DFT results

Formula & Space group & System & Theory & Result \\
\hline
La$_2$Sc$_4$Ge$_3$O$_2$ & No. 139 & - & r2SCAN+rVV10 & volume per atom 20.0 Å³/atom \\
Lu$_2$BiO$_2$ & - & (101)-oriented film, ~7 Å thick, indexed on the ordered crystal's axes & DFT (PBEsol) & density of electronic states g(E) within roughly 0.2 eV on either side of the Fermi level 0.205 states/eV per atom \\